{"compound": "rhombohedral Fe₃Hf₂Ge", "space_group": "R-3m, #166", "method": "r²SCAN", "occupation n_4p per Ge atom": 3.2, "occupied Ge 4p band center relative to the Fermi level [eV]": -4.19}
{"compound": "monoclinic Al₃Pt₂Y₂", "space_group": "C2/m, #12", "method": "r²SCAN", "occupation n_4d per Y atom": 2.0, "occupied Y 4d band center relative to the Fermi level [eV]": -2.42, "occupation n_5d per Pt atom": 9.0, "occupied Pt 5d band center relative to the Fermi level [eV]": -4.08, "occupation n_3p per Al atom": 2.3, "occupied Al 3p band center relative to the Fermi level [eV]": -3.29}
{"compound": "monoclinic BiS₂", "space_group": "C2/m, #12", "method": "r²SCAN+rVV10", "occupation n_6s per Bi atom": 1.9, "centre of gravity of the occupied Bi 6s states with respect to the top of the valence band [eV]": -10.27, "occupation n_6p per Bi atom": 2.2, "occupation n_3p per S atom": 4.5, "centre of gravity of the occupied S 3p states with respect to the top of the valence band [eV]": -2.87}
{"compound": "tetragonal Cu₂AgTlF₈", "space_group": "I422, #97", "method": "r²SCAN+U", "occupation n_3d per Cu atom": 9.1, "centre of gravity of the occupied Cu 3d states with respect to the top of the valence band [eV]": -4.07, "occupation n_2p per F atom": 5.7, "centre of gravity of the occupied F 2p states with respect to the top of the valence band [eV]": -4.16}
{"compound": "monoclinic Rh₃Ta₂MgSb₃", "space_group": "Cc, #9", "method": "r²SCAN", "occupation n_5d per Ta atom": 3.8, "centre of gravity of the occupied Ta 5d states with respect to the top of the valence band [eV]": -2.46, "occupation n_4d per Rh atom": 8.4, "centre of gravity of the occupied Rh 4d states with respect to the top of the valence band [eV]": -3.10, "occupation n_5s per Sb atom": 1.5, "centre of gravity of the occupied Sb 5s states with respect to the top of the valence band [eV]": -10.09}
{"compound": "TaRu3Ga2", "space_group": "P4/mmm", "method": "r²SCAN", "occupation n_5d per Ta atom": 3.7, "occupied Ta 5d band center relative to the Fermi level [eV]": -3.63, "occupation n_4d per Ru atom": 7.4, "occupied Ru 4d band center relative to the Fermi level [eV]": -2.60, "occupation n_4s per Ga atom": 1.0, "occupied Ga 4s band center relative to the Fermi level [eV]": -7.57}
{"compound": "orthorhombic UCsTeO₆", "space_group": "Imma, #74", "method": "r²SCAN", "occupation n_5p per Cs atom": 6.0, "centre of gravity of the occupied Cs 5p states with respect to the top of the valence band [eV]": -8.12, "occupation n_6d per U atom": 1.6, "centre of gravity of the occupied U 6d states with respect to the top of the valence band [eV]": -4.76, "occupation n_5f per U atom": 2.6, "centre of gravity of the occupied U 5f states with respect to the top of the valence band [eV]": -2.07}
{"compound": "monoclinic Li₂K₃F₇", "space_group": "P2/m, #10", "method": "r²SCAN", "occupation n_3p per K atom": 6.0, "occupied K 3p band center relative to the Fermi level [eV]": -9.84, "occupation n_2p per F atom": 5.6, "occupied F 2p band center relative to the Fermi level [eV]": -1.48}
{"compound": "Y2Ni4ZnAs3", "space_group": "P-4m2", "method": "r²SCAN", "occupation n_4s per As atom": 1.6, "occupied As 4s band center relative to the Fermi level [eV]": -12.28, "occupation n_4p per As atom": 3.9, "occupied As 4p band center relative to the Fermi level [eV]": -4.49}
{"compound": "orthorhombic VCs₂I₂Cl₄", "space_group": "Immm, #71", "method": "r²SCAN+U+rVV10", "occupation n_3p per Cl atom": 5.5, "centre of gravity of the occupied Cl 3p states with respect to the top of the valence band [eV]": -2.68}
{"compound": "γ-Y2Si2O7", "space_group": "P21/c", "method": "r²SCAN", "occupation n_4d per Y atom": 1.1, "centre of gravity of the occupied Y 4d states with respect to the top of the valence band [eV]": -2.67, "occupation n_3p per Si atom": 0.9, "centre of gravity of the occupied Si 3p states with respect to the top of the valence band [eV]": -3.85, "occupation n_2p per O atom": 5.1, "centre of gravity of the occupied O 2p states with respect to the top of the valence band [eV]": -2.17}
{"compound": "Sr3Rh3Sn", "space_group": "Cmcm", "method": "r²SCAN", "occupation n_4d per Rh atom": 8.7, "occupied Rh 4d band center relative to the Fermi level [eV]": -1.93, "occupation n_5s per Sn atom": 1.5, "occupied Sn 5s band center relative to the Fermi level [eV]": -7.80, "occupation n_5p per Sn atom": 3.0, "occupied Sn 5p band center relative to the Fermi level [eV]": -2.82}
{"compound": "hexagonal Bi₂ZnTi₆", "space_group": "P-62m, #189", "method": "r²SCAN", "occupation n_6p per Bi atom": 3.8, "occupied Bi 6p band center relative to the Fermi level [eV]": -3.58}
{"compound": "Cu6SnO8", "space_group": "Fm-3m", "method": "r²SCAN+U", "occupation n_3d per Cu atom": 9.2, "centre of gravity of the occupied Cu 3d states with respect to the top of the valence band [eV]": -4.11, "occupation n_5s per Sn atom": 0.8, "centre of gravity of the occupied Sn 5s states with respect to the top of the valence band [eV]": -6.95, "occupation n_5p per Sn atom": 0.9, "centre of gravity of the occupied Sn 5p states with respect to the top of the valence band [eV]": -4.77}
{"compound": "orthorhombic MnRb₂SiS₄", "space_group": "Fddd, #70", "method": "r²SCAN+rVV10", "occupation n_4p per Rb atom": 6.0, "centre of gravity of the occupied Rb 4p states with respect to the top of the valence band [eV]": -10.62, "occupation n_3d per Mn atom": 5.3, "centre of gravity of the occupied Mn 3d states with respect to the top of the valence band [eV]": -2.29, "occupation n_3p per Si atom": 2.3, "occupation n_3p per S atom": 4.9}
{"compound": "Cs2NaSmI6", "space_group": "Fm-3m", "method": "r²SCAN+rVV10", "occupation n_5p per Cs atom": 6.0, "centre of gravity of the occupied Cs 5p states with respect to the top of the valence band [eV]": -7.51, "occupation n_5d per Sm atom": 1.9, "occupation n_5p per I atom": 5.5, "centre of gravity of the occupied I 5p states with respect to the top of the valence band [eV]": -1.17}
{"compound": "monoclinic K₂H₆TeO₁₀Se", "space_group": "C2/c, #15", "method": "r²SCAN", "occupation n_3p per K atom": 6.0, "centre of gravity of the occupied K 3p states with respect to the top of the valence band [eV]": -10.48, "occupation n_1s per H atom": 0.3, "centre of gravity of the occupied H 1s states with respect to the top of the valence band [eV]": -5.72, "occupation n_5s per Te atom": 0.8, "centre of gravity of the occupied Te 5s states with respect to the top of the valence band [eV]": -9.95}
{"compound": "C7H14INaO6", "space_group": "C2221", "method": "r²SCAN+rVV10", "occupation n_1s per H atom": 0.6, "centre of gravity of the occupied H 1s states with respect to the top of the valence band [eV]": -5.47, "occupation n_2p per C atom": 2.6, "centre of gravity of the occupied C 2p states with respect to the top of the valence band [eV]": -5.50, "occupation n_2p per O atom": 4.7, "centre of gravity of the occupied O 2p states with respect to the top of the valence band [eV]": -3.86}
{"compound": "trigonal K₃ScP₂O₈", "space_group": "P-3, #147", "method": "r²SCAN", "occupation n_2p per O atom": 5.1, "centre of gravity of the occupied O 2p states with respect to the top of the valence band [eV]": -2.43}
{"compound": "NiPd3Sb2", "space_group": "Cmc21", "method": "r²SCAN", "occupation n_5p per Sb atom": 3.4, "occupied Sb 5p band center relative to the Fermi level [eV]": -4.34}
{"compound": "monoclinic BiCaO₂Cl", "space_group": "P2₁/m, #11", "method": "r²SCAN", "occupation n_3p per Cl atom": 5.7, "centre of gravity of the occupied Cl 3p states with respect to the top of the valence band [eV]": -2.00}
{"compound": "orthorhombic In₃RhY₂", "space_group": "Pmm2, #25", "method": "r²SCAN", "occupation n_4d per Y atom": 2.0, "occupied Y 4d band center relative to the Fermi level [eV]": -2.15, "occupation n_4d per Rh atom": 8.4, "occupied Rh 4d band center relative to the Fermi level [eV]": -2.08, "occupation n_5s per In atom": 1.1, "occupied In 5s band center relative to the Fermi level [eV]": -6.10}
{"compound": "monoclinic Zn₆Au₂Cu", "space_group": "C2/m, #12", "method": "r²SCAN", "occupation n_3d per Cu atom": 9.8, "occupied Cu 3d band center relative to the Fermi level [eV]": -3.18, "occupation n_5d per Au atom": 9.8, "occupied Au 5d band center relative to the Fermi level [eV]": -5.62, "occupation n_3d per Zn atom": 10, "occupied Zn 3d band center relative to the Fermi level [eV]": -8.04}
{"compound": "tetragonal Mo₄Ta₅Hf", "space_group": "P4/mmm, #123", "method": "r²SCAN", "occupation n_5d per Hf atom": 3.1, "occupied Hf 5d band center relative to the Fermi level [eV]": -1.58, "occupation n_5d per Ta atom": 3.9, "occupied Ta 5d band center relative to the Fermi level [eV]": -1.99, "occupation n_4d per Mo atom": 5.4, "occupied Mo 4d band center relative to the Fermi level [eV]": -2.01}
{"compound": "Cs2EuBr2Cl2", "space_group": "I4/mmm", "method": "r²SCAN+rVV10", "occupation n_5p per Cs atom": 6.0, "centre of gravity of the occupied Cs 5p states with respect to the top of the valence band [eV]": -10.38, "occupation n_5d per Eu atom": 1.1, "occupation n_4f per Eu atom": 7.0, "centre of gravity of the occupied Eu 4f states with respect to the top of the valence band [eV]": -0.11, "occupation n_4p per Br atom": 5.6}
{"compound": "cubic RuMnNbGe", "space_group": "F-43m, #216", "method": "r²SCAN", "occupation n_4s per Ge atom": 1.3, "occupied Ge 4s band center relative to the Fermi level [eV]": -10.33, "occupation n_4p per Ge atom": 2.9, "occupied Ge 4p band center relative to the Fermi level [eV]": -4.71}
{"compound": "monoclinic Au₂Sr₄Ba₃", "space_group": "C2/m, #12", "method": "r²SCAN", "occupation n_5p per Ba atom": 6.0, "occupied Ba 5p band center relative to the Fermi level [eV]": -14.86, "occupation n_5d per Au atom": 9.9, "occupied Au 5d band center relative to the Fermi level [eV]": -4.91}
{"compound": "triclinic CuCo₂P₂O₈", "space_group": "P-1, #2", "method": "r²SCAN+U", "occupation n_3d per Cu atom": 9.2, "centre of gravity of the occupied Cu 3d states with respect to the top of the valence band [eV]": -2.14, "occupation n_3d per Co atom": 7.2, "centre of gravity of the occupied Co 3d states with respect to the top of the valence band [eV]": -2.59, "occupation n_3p per P atom": 1.0, "centre of gravity of the occupied P 3p states with respect to the top of the valence band [eV]": -6.05}
{"compound": "tetragonal Bi₅PdSr₈", "space_group": "I-4, #82", "method": "r²SCAN+rVV10", "occupation n_4d per Pd atom": 9.8, "occupied Pd 4d band center relative to the Fermi level [eV]": -1.66, "occupation n_6s per Bi atom": 1.8, "occupied Bi 6s band center relative to the Fermi level [eV]": -9.71, "occupation n_6p per Bi atom": 4.8, "occupied Bi 6p band center relative to the Fermi level [eV]": -1.08}
{"compound": "triclinic GeClF", "space_group": "P1, #1", "method": "r²SCAN+rVV10", "occupation n_4s per Ge atom": 1.8, "centre of gravity of the occupied Ge 4s states with respect to the top of the valence band [eV]": -4.54, "occupation n_4p per Ge atom": 1.1, "centre of gravity of the occupied Ge 4p states with respect to the top of the valence band [eV]": -2.93, "occupation n_3p per Cl atom": 5.3, "centre of gravity of the occupied Cl 3p states with respect to the top of the valence band [eV]": -2.01}
{"compound": "monoclinic PaY₂Rb₂S₆", "space_group": "C2/m, #12", "method": "r²SCAN+rVV10", "occupation n_4p per Rb atom": 6.0, "centre of gravity of the occupied Rb 4p states with respect to the top of the valence band [eV]": -12.08, "occupation n_4d per Y atom": 1.7, "occupation n_6d per Pa atom": 2.4, "occupation n_5f per Pa atom": 1.8, "centre of gravity of the occupied Pa 5f states with respect to the top of the valence band [eV]": -1.33}
{"compound": "tetragonal In₃Cu₃SiSe₈", "space_group": "P-4, #81", "method": "r²SCAN+rVV10", "occupation n_3d per Cu atom": 9.8, "centre of gravity of the occupied Cu 3d states with respect to the top of the valence band [eV]": -1.66, "occupation n_5s per In atom": 1.0, "centre of gravity of the occupied In 5s states with respect to the top of the valence band [eV]": -6.58, "occupation n_5p per In atom": 1.6, "occupation n_3p per Si atom": 2.3}